Calculated properties

## MgHf₂C (R-3m)
r2SCAN-L results
density of electronic states g(E) within roughly 0.2 eV on either side of the Fermi level: 0.463 states/eV per atom
mean Fermi speed: 3.750 10⁵ m/s

## ScRh₂Si₂(100) (I4/mmm), 7.9-Å-thick slab
PBEsol results
theoretical energy band gap: 0.00 eV